| compound | symmetry | system | method | result |
|---|---|---|---|---|
| SnCuLa | #216 | - | r²SCAN | density of states within about 0.2 eV of the Fermi energy 0.088 states/eV per atom; GH 35.23 GPa; isotropic Young's modulus in the Voigt–Reuss–Hill (VRH) scheme 90.51 GPa; elastic stiffness coefficient c11 149.3 GPa; elastic stiffness coefficient c12 30.34 GPa; elastic stiffness coefficient c44 24.46 GPa |
| WMoGa2O8F2 | #115 | +1.6% axial strain in the [100] direction | PET-OMat-S+D3(BJ) (machine-learned potential) | energy relative to the unstrained structure 1.698 meV per atom; uniaxial normal stress (compression negative) 2.575 GPa |